Calculated properties

crystal  space group  case  functional  remark  ¹⁷⁷Hf Fermi contact hyperfine interaction [MHz]  ¹⁷⁷Hf dipolar HFC A_dip (A∥ = A_iso + 2A_dip) [MHz]
ferroelectric orthorhombic hafnium dioxide  -  complex formed by carbon at the oxygen position and scandium at the hafnium position, charge 0, spin 1/2, on the O site with 3 Hf at a mean 2.10 Å, about C1 symmetry, nucleus: Hf with 7 O at 2.03 to 2.25 Å, 4.64 Å from the atom with the most spin  HSE06  this charge is never the stable one; the electron may be partly the host's own; the isotropic part lacks core polarization  10.6  0.56
hafnium zirconate  Pc  complex formed by lanthanum at the zirconium position and nitrogen at the oxygen position, polar orthorhombic phase, Hf and Zr in alternate (001) planes, charge +1, spin 1/2, on the O site with 2 Hf and 2 Zr at a mean 2.19 Å, about C1 symmetry, nucleus: Hf with 7 O at 1.99 to 2.45 Å and 1 N at 2.14 Å, 2.14 Å from the atom with the most spin  r2SCAN on HSE06 geometries  the isotropic part lacks core polarization  -18.5  -0.41
hafnon (hafnium(IV) silicate)  -  complex formed by aluminum at the silicon position and titanium at the hafnium position, charge +2, spin 3/2, about C1 symmetry, nucleus: Hf with 8 O at 2.05 to 2.31 Å, 4.05 Å from the atom with the most spin  HSE06  hardly checked against measurements for such a metal; the isotropic part lacks core polarization  -6.06  0.21